Computed values

Formula; Case; Functional; Remark; Cant angle of the chains from the surface normal [°]
bare Ru(0001); ordered monolayer of the thiol C6H5F9S (R-SH → RS* + ½ H2, R = 1H,1H,2H,2H-perfluorohexyl), 2.65 molecules per nm², 1 per cell; rev-vdW-DF2; "this kind of calculation missed its lab check; such tilts were far too large"; 57
uncoated rutile-phase GeO₂(110); ordered monolayer of the phosphonic acid C10H6F17O3P (R-PO(OH)2 → RPO3H* + H*, R = 1H,1H,2H,2H-perfluorodecyl, H* on a surface anion), 2.8 molecules per nm², 1 per cell; rev-vdW-DF2; "this kind of calculation missed its lab check; sensitive to the slab's thickness; such tilts were far too large"; 43
H–Ge(111) (one H on each surface Ge); ordered monolayer of the alkene C12H7F17 (Ge-H* + R-CH=CH2 → Ge-CH2CH2R*, R = 1H,1H,2H,2H-perfluorodecyl), 2.41 molecules per nm², 1 per cell; rev-vdW-DF2; "this kind of calculation missed its lab check; such tilts were far too large"; 52
pristine AlN(10-10); ordered monolayer of the carboxylic acid C5H10O2 (R-COOH → RCOO* + H*, R = butyl, H* on a surface anion), 3.24 molecules per nm², 1 per cell; rev-vdW-DF2; "this kind of calculation missed its lab check; such tilts were far too large"; 60
clean α-Al₂O₃(1-102) surface; ordered monolayer of the alcohol C18H38O (R-OH → RO* + H*, R = octadecyl, H* on a surface anion), 4.11 molecules per nm², 1 per cell; rev-vdW-DF2; "this kind of calculation missed its lab check; such tilts were far too large"; 46
pristine Rh(111); ordered monolayer of the carboxylic acid C11H5F17O2 (R-COOH → RCOO* + ½ H2, R = 1H,1H,2H,2H-perfluorodecyl), 2.3 molecules per nm², 1 per cell; rev-vdW-DF2; "this kind of calculation missed its lab check; such tilts were far too large"; 56
pristine Re(0001); ordered monolayer of the amine C18H39N (R-NH2 → RNH2*, R = octadecyl), 3.81 molecules per nm², 1 per cell; rev-vdW-DF2; "this kind of calculation missed its lab check; such tilts were far too large"; 48
pristine Pt(111); ordered monolayer of the carboxylic acid C19H38O2 (R-COOH → RCOO* + ½ H2, R = octadecyl), 5 molecules per nm², 1 per cell; rev-vdW-DF2; "this kind of calculation missed its lab check; such tilts were far too large"; 33
pristine (10-10) surface of wurtzite ZnO; ordered monolayer of the phosphonic acid C11H25O4P (R-PO(OH)2 → RPO3H* + H*, R = 11-hydroxyundecyl, H* on a surface anion), 2.98 molecules per nm², 1 per cell; rev-vdW-DF2; "this kind of calculation missed its lab check; such tilts were far too large"; 55
bare Cu(100); ordered monolayer of the alkyne C12H5F17 (R-C≡CH → RCC* + ½ H2, R = 1H,1H,2H,2H-perfluorodecyl), 2.25 molecules per nm², 1 per cell; rev-vdW-DF2; "this kind of calculation missed its lab check; such tilts were far too large"; 58
bare tetragonal SrTiO3(001), TiO2-ended; ordered monolayer of the carboxylic acid C19H38O2 (R-COOH → RCOO* + H*, R = octadecyl, H* on a surface anion), 3.3 molecules per nm², 1 per cell; rev-vdW-DF2; "this kind of calculation missed its lab check; such tilts were far too large"; 55
pristine TiC(100); ordered monolayer of the carboxylic acid C5H10O2 (R-COOH → RCOO* + ½ H2, R = butyl), 5.36 molecules per nm², 1 per cell; rev-vdW-DF2; "this kind of calculation missed its lab check; such tilts were far too large"; 30
uncoated rutile-phase SnO₂(110); ordered monolayer of the alcohol C18H38O (R-OH → RO* + H*, R = octadecyl, H* on a surface anion), 2.33 molecules per nm², 1 per cell; rev-vdW-DF2; "this kind of calculation missed its lab check; sensitive to the slab's thickness; such tilts were far too large"; 66
bare GaN(10-10); ordered monolayer of the carboxylic acid C12H24O2 (R-COOH → RCOO* + H*, R = undecyl, H* on a surface anion), 3.04 molecules per nm², 1 per cell; rev-vdW-DF2; "this kind of calculation missed its lab check; such tilts were far too large"; 55
pristine Ta(110); ordered monolayer of the phosphonic acid C12H24F3O3P (R-PO(OH)2 → RPO3H* + ½ H2, R = 12,12,12-trifluorododecyl), 4.35 molecules per nm², 1 per cell; rev-vdW-DF2; "this kind of calculation missed its lab check; such tilts were far too large"; 37